Computed values

We ran r²SCAN on aluminum on the carbon site in barium cyanamide (R-3c) (site fraction 1/12) and found that its net spin moment of the cell is 1 μB and its largest spin moment on one atom is 0.296 μB.

When germanium on the aluminum site (9-fold site) in La3NiAl5 (P31m) (site fraction 1/15) is calculated with HSE06, the density of states within about 0.4 eV of the Fermi level is 0.413 states/eV per atom.

When BaLaAsSe (R3m) is calculated with HSE06, the theoretical band gap is 1.3 eV.

When a (110) slab of Ti5Ru4Al (P4/mmm) (8.7 Å thick) is calculated with HSE06, the density of states within about 0.2 eV of the Fermi level is 0.523 states/eV per atom.

When a (10-10) slab of Sc6WSb2 (P-62m) (6.5 Å thick) is calculated with mBEEF, the work function is 3.2 eV.

We ran LDA on the (100) surface of TiTaW4 (Cmmm) (8.9 Å film) (remark: doubtful: it includes the strain energy of another functional's geometry) and found that its surface energy is 3.2 J/m².

We ran PET-OMat-S (machine-learned potential) on a neutral silicon vacancy defect (5-fold site) in BaPtSi3 (I4mm) (relative to the pure elements, supercell of 25 atoms) and found that its defect formation energy is 1.4 eV.

We ran r²SCAN on a neutral iridium antisite on the tin site in U2Ir2Sn (P4/mbm) (30-atom host supercell) and found that its density of states within about 0.4 eV of the Fermi level is 1.294 states/eV per atom, its spin polarisation near the Fermi level is 51.30 %, its net spin moment of the cell is 19.98 μB and its largest spin moment on one atom is 1.781 μB.

We ran EV93 on the (11-20) surface of Co4PtNi2 (R3m) (3.8 Å film) and found that its work function is 4.0 eV.

We ran rVV10 on a neutral S-on-Pt antisite (site 1 of 5) in Pt5SSe8Te (P3m1) (45-atom cell) and found that its density of states within about 0.4 eV of the Fermi level is 0.307 states/eV per atom.

When a neutral Ba vacancy in Ba2CuO2F2 (I4/mmm) (35-atom cell) is calculated with r²SCAN, the mean outward shift of the defect site's first shell of neighbours is 0.232 Å and the largest shift of a host atom is 0.306 Å.

We ran BEEF-vdW on a slab cut parallel to the (101) plane of Ta4PtNi (approximately 8 Å thick) and found that its density of states within about 0.2 eV of the Fermi level is 0.964 states/eV per atom.

We ran r²SCAN on Mg3NiO4 (Cmmm) and found that its mean electron mass is 1.44 electron masses.

When La2PTe (Pmmn) is calculated with r²SCAN, the density is 5.841 g/cm³, the mean distance to the nearest neighbour is 3.007 Å, the lattice constant a is 4.355 Å, the lattice constant b is 6.290 Å, the lattice constant c is 9.059 Å and the mean distance from P to its 6 nearest neighbours is 3.023 Å.

When the (100) surface of In2AlSb3 (Pmmn) (7.5 Å film) is calculated with PBEsol, the surface energy is 0.5 J/m².

We ran r²SCAN on a neutral Pt vacancy (next to 12 Pt) in Pt7Ag (Fm-3m) (32-atom cell) and found that its mean outward shift of the defect site's first shell of neighbours is -0.063 Å and its largest shift of a host atom is 0.063 Å.

When RbNaCuP (P21/m) is calculated with HSE06, the energy of formation is -0.4 eV per atom.

When a (100) slab of In6P5As (C2) (12.5 Å thick) is calculated with HSE06, the ionization potential is 5.5 eV.

When the (110) surface of ZrNb4Mn5 (P4/mmm) (8.6 Å film) is calculated with MACE-MPA-0 (machine-learned potential), the surface energy is 1.9 J/m².

When Nb2WCrC2 (P4mm) is calculated with MGGAC, the density of states within about 0.4 eV of the Fermi level is 0.492 states/eV per atom.

When a (110) slab of TaPt (P4/mmm) (9.9 Å thick) is calculated with HSE06, the work function is 4.6 eV.

We ran HSE06+D3(BJ) on a neutral molybdenum antisite on the tungsten site (next to 6 Se) in W3MoSSe7 (Cm) (24-atom host supercell) and found that its theoretical widest gap near the Fermi level is 1.399 eV and its theoretical gap between filled and empty levels is 1.399 eV.

We ran r²SCAN on a neutral phosphorus vacancy defect (site 2 of 6) in In3GaAl2P6 (Pm) (relative to the pure elements, supercell of 24 atoms) and found that its defect formation energy is 3.2 eV.

We ran LDA on Se substituting for O (site 4 of 4) in Ba3Sr4O7 (Immm) (1 in 14) and found that its theoretical widest gap near the Fermi level is 2.189 eV and its theoretical gap between filled and empty levels is 2.189 eV.

When Hf3PAs (Cmcm) is calculated with PBEsol, the volume is 19 Å³ per atom.

We ran HISS on silicon on the antimony site in Gd3Cu3Sb4 (I-43d) (site fraction 1/16) and found that its net spin moment of the cell is 85 μB and its largest spin moment on one atom is 7.089 μB.

We ran r²SCAN+D3(BJ) on a (100) slab of MgTiZn (P4/nmm) (7.9 Å thick) and found that its surface energy is 1.7 J/m².

We ran r²SCAN on MoN (Cmcm) and found that its density of states within about 0.4 eV of the Fermi level is 0.374 states/eV per atom.

We ran r²SCAN on a neutral La-on-Ru antisite in La2RuZn3 (R-3m) (24-atom cell) and found that its mean outward shift of the defect site's first shell of neighbours is 0.177 Å and its largest shift of a host atom is 0.210 Å.

We ran WC on Hf3NbAl8 (Cm) and found that its density of states within about 0.4 eV of the Fermi level is 0.422 states/eV per atom.

We ran r²SCAN+SOC on La2Ru2Ir2As3P (C2) and found that its theoretical band gap is 0.0 eV.

When silver on the palladium site in PdCu7 (Fm-3m) (site fraction 1/4) is calculated with HSE06 (remark: doubtful: it includes the strain energy of another functional's geometry), the substitution energy is 1.1 eV.